{"formula": "GdKTe₄", "sg": "P4/nbm", "xc": "DFT-PBEsol", "formation energy per atom [eV atom⁻¹]": -0.94}
{"formula": "Rh₅Hf", "sg": "Cmmm", "xc": "HSE12s", "V/N [Å³/atom]": 14.4}
{"formula": "Mo3S4Te2", "sg": "P3m1", "xc": "r2SCAN+rVV10", "remark": "doubtful: it includes the strain energy of another functional's geometry", "formation energy per atom [eV atom⁻¹]": -0.72}
{"formula": "GaCo₃Fe₂", "sg": "P3̄m1", "case": "+2% (0001) biaxial strain", "xc": "DFT-r2SCAN", "mean density of states in a window of roughly ±0.4 eV centred on EF [states/eV per atom]": 0.308, "spin polarisation of the electronic states near the Fermi level [%]": 3.96, "largest on-site spin moment [μ_B]": 2.994}
{"formula": "Ni₂Fe₇", "sg": "P3̄m1", "case": "+3.6% (0001) biaxial strain", "xc": "DFT (LDA)", "net spin moment [μB/atom]": 2.17}
{"formula": "CuAg₇", "sg": "C2/m", "xc": "DFT-r2SCAN", "mass per unit volume [g/cm^3]": 10.22, "mean nearest-neighbour (NN) spacing [Å]": 2.780, "cell parameter a [Å]": 9.618, "b lattice parameter [Å]": 2.861, "unit-cell edge length c [Å]": 9.885, "β (conventional cell) [degrees]": 102.0}
{"formula": "CaS2C2O6F6", "sg": "R-3", "case": "-1.2% biaxial strain in the (0001) plane", "xc": "HSE06+D3(BJ)", "calculated direct band gap [eV]": 8.893}
{"formula": "Sc₄SiSe₂S", "sg": "Fmmm", "xc": "DFT-r2SCAN", "calculated band gap [eV]": 0.00}